DFT results

Q: What does DFT (r2SCAN) give for the interstitial-type Frank partial dislocation in GaSb (gallium antimonide) (F$\bar{4}$3m, cubic) (Burgers vector b = 1/3⟨111⟩, dislocation line ∥ ⟨110⟩, stacking fault plane (111), most stable core found, periodic dipole array, core–core distance 22 Å) (remark: not checked against measurements; the cell has little or no gap, so it may not be converged)?
A: The shortest Ga-Sb bond (at the Ga core) is 2.57 Å, the longest Ga-Sb bond (at the Ga core) is 2.86 Å, the shortest Ga-Ga bond (at the Ga core) is 2.52 Å and the longest Ga-Ga bond (at the Ga core) is 2.63 Å.